Computed values

InGaZnO$_{4}$ (amorphous), H atom (neighbours In at 1.80 Å (which has 4 O), Zn at 1.93 Å (4 O); nearest O at 2.69 and 2.73 Å) at an O vacancy holding one H (charge -1; as H on metal; the missing O was bonded to 2 In and 2 Zn; nearest metals In at 2.0 Å, Zn at 2.0 Å, In at 2.5 Å, Zn at 2.8 Å and Ga at 3.6 Å) by HSE06 on r²SCAN geometries (remark: such values missed their lab check, which had only other elements; a learned potential made the glass; it may ionize in a larger cell; metals trap two of the electrons, and in HSE06 such forms are almost never as stable as charge +1) => ²H QCC (C_Q) 0.048 MHz, η (EFG) 0.39
charge-compensated Cd-doped tetragonal HfO$_{2}$ (P42/nmc) with Cd on 6.25% of cation sites and vacancies on 3.12% of O sites, fully relaxed, single Hf$_{30}$Cd$_{2}$O$_{62}$ SQS by r²SCAN+rVV10 (remark: the tetragonal cell is distorted, and is tetragonal only on average) => effective CN of Cd 6.3, mean interatomic distance from Cd to its bonded neighbors 2.334 Å, effective CN of Hf 6.7, mean interatomic distance from Hf to its bonded neighbors 2.132 Å, effective CN of O 3.4, mean interatomic distance from O to its bonded neighbors 2.139 Å
Mg2Tl (P-62m), r2SCAN structure by PBEsol + Boltzmann transport with a constant mean free path (remark: not checked against measurements) => orbital MR (B ⊥ I, Bλ = 100 T nm, three-axis average) 3.0 %, orbital MR (B ⊥ I, Bλ = 1000 T nm, three-axis average) 55 %, orbital Δρ/ρ (B ∥ I, three-axis average, Bℓ = 100 T nm) 0.97 %, orbital Δρ/ρ (B ∥ I, three-axis average, Bℓ = 1000 T nm) 17 %
Si-O bond breaking by HF$_{2}$⁻(aq) in SiO$_{2}$ modeled as a Si(OSiH$_{3}$)$_{3}$-OH cluster, 3 additional explicit water molecules, 1 M etchant, associative mechanism by DLPNO-CCSD(T)/CBS//B3LYP-D4 plus ωB97M-V/SMD solvation (remark: this method missed its lab check; the change with temperature is unreliable) => lg(k/s⁻¹) per bond from Eyring theory at 80 °C and c(etchant) = 1 mol/L 2.2
gaseous SiBrI, name: bromoiodosilylene by binary-encounter-Bethe (BEB) theory on Hartree-Fock orbitals with an ωB97M-V threshold (remark: not checked against measurements) => Maxwellian electron-impact ionization rate coefficient at T$_{e}$ = 2 eV 6.1e-16 m³/s, Maxwellian electron-impact ionization rate coefficient at T$_{e}$ = 3 eV 4.5e-15 m³/s, Maxwellian electron-impact ionization rate coefficient at T$_{e}$ = 5 eV 2.5e-14 m³/s, Maxwellian electron-impact ionization rate coefficient at T$_{e}$ = 10 eV 1.1e-13 m³/s
gaseous AlMe(NCO), name: (isocyanato)(methyl)aluminium by r²SCAN-D4//ωB97X-D3(BJ) (remark: not checked against measurements) => vertical ionization energy 7.79 eV, ionization energy (adiabatic) 6.96 eV, vertical EA 0.98 eV, electron affinity (adiabatic) 1.34 eV, E(neutral) − E(anion) at the anion's equilibrium geometry 1.69 eV
gas-phase dissociative electron attachment e⁻ + TiCl2(NEtMe) → TiCl(NEtMe)⁻ (rearranged) + Cl by ωB97M-V//ωB97X-D3(BJ) (remark: not checked against measurements) => thermochemical onset at 0 K 4.07 eV
L12 PbPd$_{3}$, r2SCAN-relaxed structure by LAK + Boltzmann transport with a constant relaxation time (remark: the same calculation in r2SCAN missed its lab check on Hall coefficients for a constant mean free path) => ordinary low-field Hall coefficient R$_{H}$ at 295 K (negative for electrons) 29.0 ×10⁻¹⁰ m³/C
dissociation of adsorbed CH$_{3}$CCH$_{3}$ into CH$_{3}$CCH$_{2}$* and H* on Si-terminated t-WSi$_{2}$(112) (tetragonal) by harmonic transition-state theory on r²SCAN+rVV10//rev-vdW-DF2 (remark: the same calculation in rev-vdW-DF2 missed its lab check on barriers) => log10 of the forward rate coefficient in s⁻¹ at 200 °C 5.8, log10 of the forward rate coefficient in s⁻¹ at 300 °C 7.2, log10 of the forward rate coefficient in s⁻¹ at 400 °C 8.2, log10 of the reverse reaction rate per site in s⁻¹ at unit coverages and 300 °C 2.2
the aqueous cleavage of the Si-O bond of SiF3-OSi(OH)2F (a cluster model of SiO2) by HF with H3O⁺, 3 further explicit waters, etchant at 1 mol/L, its parts already together, associative path by ωB97M-V/C-PCM//B3LYP-D4 (remark: this method missed its lab check) => largest free energy barrier at 25 °C measured from the reactants or any preceding minimum 62.6 kJ/mol, common logarithm of the transition-state theory (TST) rate per bond per second with 1 molar pre-associated etchant at 25 °C 1.8
cubic RuSi (No. 221), free-standing [111] nanowire (d = 0.56 nm), 10 atoms per unit cell, composition Ru$_{5}$Si$_{5}$ by PBEsol on rescaled r²SCAN geometries => maximum atomic magnetic moment 0.28 Bohr magnetons, min. on-site moment μ$_{min}$ (negative if antiparallel to μ$_{max}$) -0.01 Bohr magnetons, signed sum of atomic magnetic moments in the 10-atom cell 0.92 Bohr magnetons
an O vacancy near the interface of Al2O3 on cation-terminated In0.5Ga0.5As(001), 0.8 Å into the amorphous Al2O3 from interface 2, the lower cation-terminated (001) face of In0.5Ga0.5As against Al2O3, at a site bonded to 1 Al + 1 Ga + 1 In by TASK (remark: one site in one model; one charge is only metastable; includes a wider rearrangement of the stack; a lower structure may be missing; the same calculation in HSE06 missed its lab check) => (+2/0) charge transition level above the VBM of In$_{0.5}$Ga$_{0.5}$As -0.23 eV